interstitial N2 molecule in InGaZnO4 (amorphous, low density, 5.53 g/cm³)
functional: HSE06 (relaxed in HSE06)
remark: a learned potential made the glass; not checked against measurements; a lower hop is often missed; one hop doesn't show how mobile it is
spread (1σ) over sites adjacent to voids in the lowest barrier for an elementary N2 diffusion step at charge 0: 1.10 eV

interstitial N2 in amorphous In-Zn-O (In:Zn = 1:3)
functional: HSE06 (relaxed in HSE06)
remark: a learned potential made the glass; not checked against measurements; a lower hop is often missed; one hop doesn't show how mobile it is; the sites that gave a value needn't be typical
spread (1σ) over sites adjacent to voids in the lowest barrier for an elementary N2 diffusion step at charge 0: 0.37 eV